First-principles data

| compound | symmetry | system | functional | K0 [GPa] |
|---|---|---|---|---|
| YLuBi2O8 | C2 | 1 + 1 superlattice | SevenNet-l3i5 (machine-learned potential) | 115 |
| HfZrCdC | Amm2 | 1 + 1 superlattice | PET-OMat-S (machine-learned potential) | 112 |
| Ag2B | P63/mmc, hexagonal | - | PET-OMat-S (machine-learned potential) | 98 |
| Mo2BC2 | Imm2, orthorhombic | - | PET-MAD-S 1.6 (machine-learned potential) | 298 |
| LaScPd2InGa | P2/m | 1 + 1 superlattice | PET-OMAD-S (machine-learned potential) | 84 |
| RhPt2Ga2 | Cmmm, orthorhombic | - | PET-OMat-S (machine-learned potential) | 169 |
| Ta2MoWN2 | P21/m, monoclinic | 2 + 2 superlattice | PET-OMat-S (machine-learned potential) | 309 |
| YCoFeSi2 | I-4m2, tetragonal | - | PET-OMat-S (machine-learned potential) | 146 |
| Cu6TiIn | Pmm2, orthorhombic | 1 + 1 superlattice | PET-OMAD-S (machine-learned potential) | 132 |
| LaGdTa2O8 | P2, monoclinic | 1 + 1 superlattice | MACE-MPA-0 (machine-learned potential) | 131 |
| Ta8MnFeP2 | P422, tetragonal | 1 + 1 superlattice | MACE-MPA-0 (machine-learned potential) | 269 |
| ordered Cd0.5Hg0.5Se | P-4m2, tetragonal | 1 + 1 superlattice | r²SCAN | 51 |
| K4Sn2Ge2As2SbP | Cm, monoclinic | 1 + 1 superlattice | SevenNet-l3i5 (machine-learned potential) | 20 |
| Nb4Se3S3 | Pm | 1 + 1 superlattice | PET-MAD-S 1.6 (machine-learned potential) | 76 |
| MoWB | P4/mbm, tetragonal | 1 + 1 superlattice | PBEsol | 329 |
| ordered Ta1.5Nb1.5Zn | R-3, rhombohedral | 2 + 2 superlattice | SevenNet-0 (machine-learned potential) | 169 |
| Mg2SiGeO6 | Amm2, orthorhombic | 2 + 2 superlattice | MACE-MPA-0 (machine-learned potential) | 184 |
| HfZr3Ti3In | P3m1, trigonal | 2 + 2 superlattice | PET-OMat-S (machine-learned potential) | 92 |
| Mo2NiPt | Pmm2 | 1 + 1 superlattice | PBEsol | 284 |
| ZrTi2NiSi4 | Pm, monoclinic | - | SevenNet-0 (machine-learned potential) | 124 |
| Sc8FeRuCo2 | P21212, orthorhombic | 2 + 2 superlattice | PET-OMat-S (machine-learned potential) | 84 |
| TaTiNbMo3 | P2/m, monoclinic | 1 + 1 superlattice | PET-MAD-S 1.6 (machine-learned potential) | 157 |
| Cd2TaN3 | Cmc21, orthorhombic | - | PET-OMAD-S (machine-learned potential) | 129 |
| ordered Hf0.5Ti0.5Ag | Pmm2, orthorhombic | 3 + 3 superlattice | MACE-MPA-0 (machine-learned potential) | 121 |
| CsScCdS3 | Cmcm, orthorhombic | - | PET-OMat-S (machine-learned potential) | 27 |
| La2VWN4 | Pmmm | 3 + 3 superlattice | PBEsol | 193 |
| AgPtB | P-6m2, hexagonal | 2 + 2 superlattice | PBEsol | 189 |
| TaNi3Ga2 | P4/mmm, tetragonal | - | PET-OMat-S (machine-learned potential) | 170 |
| Ba2Ca2SeSTe2 | Pm | 1 + 1 superlattice | PET-OMAD-S (machine-learned potential) | 40 |
| NiSi2 | Fm-3m | - | LDA | 163 |
| NbS2H | R3m | - | SevenNet-0+D3(BJ) (machine-learned potential) | 88 |
| Ni2BC | Amm2, orthorhombic | 1 + 1 superlattice | PBEsol | 270 |